DFT results

With vdW-DF2, we obtain for atomic O adsorbed on TiN(111), with a full layer of F in the places of the next N (θ = 1.08 nm⁻²) (remark: an idealized termination; a bond of the surface opens) a shortest bond from adsorbate O to surface Ti of 1.97 Å.

With r2SCAN+rVV10, we obtain for MeOH adsorbed on chlorinated rutile TiO2(110), with 2.6 terminal Cl and 2.6 bridging Cl per nm² (undissociated, 0.87 molecules/nm²) a shortest bond from adsorbate O to surface Ti of 2.07 Å, a smallest H-acceptor separation among adsorbate-donated O-H···Cl hydrogen bonds of 2.07 Å, a largest Δr(O–H) upon adsorption of 0.024 Å, a largest Δr(C–O) upon adsorption of 0.016 Å and a largest Δr(C–H) upon adsorption of -0.007 Å.